DFT results

Within transition-state theory on optB88-vdW//r²SCAN+rVV10, the reaction [C6H4N3]* + Hf(NMe2)4 → NMe2* + [C6H4N3]Hf(NMe2)3* (Hf(NMe2)4 = tetrakis(dimethylamido)hafnium) at a full inhibitor layer of benzotriazole (bound by benzotriazole + OH* → C6H4N3* + H2O; 4.2 per nm²), less one molecule per cell, on amorphous HfO2 with 6.7 OH per nm² (1.19 nm² cell, gas at 10 Pa) (remark: not checked against measurements; from a constrained structure, not a true saddle; one patch of a glass that a learned potential made; the top is only an upper limit; the top may be a constrained point on the way into the layer; the top of the way in, as none of the reaction's own was located; with estimated vibrations) is found to have a log10 of the rate constant from the adsorbed state in s⁻¹ at 250 °C of -3.1.